{"formula": "Si2Te", "sg": "Cmcm", "case": "(010) surface", "xc": "r²SCAN", "γ_surf [J/m²]": 0.05}